Simulation summary

Task: estimate the rev-vdW-DF2 result for 1T-PtSe2 (P-3m1) (+3.6% shear strain between [1-100] and [11-20]).
Answer: average DOS within approximately ±0.2 eV of the Fermi level 0.279 states/eV per atom, Fermi velocity averaged over the Fermi surface 4.319 10⁵ m/s, E_strain 4.823 meV per atom and shear stress component 2.108 GPa

Q: What does SCAN give for CaYPd4Si2P2 (P4mm)?
A: The cell volume per atom is 17 Å^3/atom.

Task: estimate the DFT (r2SCAN) result for Ca2HgO2I2 (C2/m).
Answer: volumetric mass density 5.512 g/cm^3, mean nearest-neighbour (NN) spacing 2.499 Å, unit cell dimension a 11.94 Å, unit-cell parameter b 4.032 Å, lattice parameter c 8.542 Å and conventional-cell β 123.9 degrees

Task: estimate the RS-DDH result for K2TlPO4 (Imm2).
Answer: calculated Eg 6.3 eV

Task: estimate the HSEsol+SOC result for Pb3MgO (Pm-3m).
Answer: calculated Eg 0.0 eV

Task: estimate the HSE03 result for RuRhCo4 (C2/m) (remark: doubtful: the cells may be in different spin or electronic states, so their differences needn't come from the stated change).
Answer: magnetic moment 1.8 μ_B/atom

Task: estimate the SCAN result for Fe6CoNi (P-6m2) (remark: doubtful).
Answer: spin polarisation in the vicinity of the Fermi level -73.40 %

Task: estimate the rev-vdW-DF2 result for ordered GaTe0.5Se0.25S0.25 (R3m).
Answer: cell volume per atom 27 Å^3/atom

Q: What does PBEsol+DMFT give for TiVMo2O6 (R3) (+2% [0001] uniaxial strain)?
A: The largest long-lived d-shell local moment in the paramagnetic state is 1.520 μ_B and the largest instantaneous d-shell magnetic moment is 2.125 μ_B.

Q: What does DFT-PBEsol give for Os8Al (I4/mmm) (on the lattice of Fe8Al)?
A: The mean nearest-neighbour (NN) spacing is 2.380 Å and the average first-shell bond length around the Os site is 2.535 Å.

Task: estimate the HSE12s result for D019 Mn3Ga.
Answer: magnetic moment 3.3 μ_B/atom
In the lab, Mn3Ga (P63/mmc) shows a saturation moment per atom of 0.015 μB (Ni3Sn type (D0_19), 0 K, from saturation magnetization).

Q: What does BEEF-vdW give for AgBiS (P1) (at 2 GPa)?
A: The cell volume per atom is 26 Å^3/atom.

Q: What does DFT-PBEsol give for Cu2ZnGeS4 (CZGeS) (P-42m) (in the Cu2ZnSnS4 lattice)?
A: The average DOS within approximately ±0.2 eV of the Fermi level is 0.113 states/eV per atom.

Q: What does PBEsol+DMFT give for YCu2O4 (I41/a) (+3% (001) biaxial strain, out-of-plane dimension fixed)?
A: The largest long-lived d-shell local moment in the paramagnetic state is 0.322 μ_B, the largest instantaneous d-shell magnetic moment is 0.865 μ_B and the quasi-particle mass in units of the bare band mass is 2.121.

Q: What does PET-OMat-S (machine-learned potential) give for Cd4TaNbO9 (P3c1)?
A: The bulk modulus B is 129 GPa.

Q: What does DFT-PBEsol give for Cs2PdF6 (Fm-3m)?
A: The static dielectric constant is 5.